Q: What does r2SCAN+rVV10 give for hexagonal Ga₂AlN₂P (P6₃mc, No. 186)?
A: The formation energy is -0.54 eV per atom.

Q: What does WC give for tetragonal SrNiHgGa₂ (P4/mmm, No. 123)?
A: The density of states within about 0.2 eV of the Fermi level is 0.560 states/eV per atom.

Task: estimate the r2SCAN+D3(BJ) result for trigonal Ti₂Pt₃S₃Se₇ (P3m1, No. 156) (at 3 GPa).
Answer: lattice constant a 3.590 Å, lattice constant c 26.16 Å, density 7.561 g/cm³, mean distance to the nearest neighbour 2.471 Å, shortest distance from Ti to its first shell of neighbours 2.445 Å and longest distance from Ti to its first shell of neighbours 2.565 Å

Q: What does MACE-MPA-0 (machine-learned potential) give for trigonal Co₇AgNi₂ (P3m1, No. 156)?
A: The shear modulus (Hill average) is 75.74 GPa, the Young's modulus (Hill average) is 198.3 GPa, the elastic constant C11 is 298.5 GPa, the elastic constant C12 is 138.9 GPa, the elastic constant C13 is 88.76 GPa and the elastic constant C33 is 330.9 GPa.